DFT results

LDA (VWN) gives Sr3PtAlIn2Sn2 (Amm2) (remark: doubtful: it includes the strain energy of another functional's geometry) an energy of mixing from Sr3PtIn3Sn2 and Sr3PtAl3Sn2 in the P-62m structure of -3.065 meV/atom.